Computed values

MEAM (force field) predicts that Mn2Fe2Ni3 in R3m, No. 160 has a Hill-averaged shear modulus GH of 57.40 GPa, an E_VRH of 154.4 GPa, a C11 of 270.3 GPa, a C12 of 128.0 GPa, a C13 of 107.3 GPa and a C33 of 266.4 GPa. EAM (force field) gives AlCo2Cu4 in P1, No. 1 a Hill-averaged shear modulus GH of 33.91 GPa, an E_VRH of 90.34 GPa, a ν (Hill average) of 0.332, an isotropic aggregate VP of 4.178 km s⁻¹, an isotropic aggregate VS of 2.095 km s⁻¹ and an elastic-constant Debye temperature TD of 303.4 K.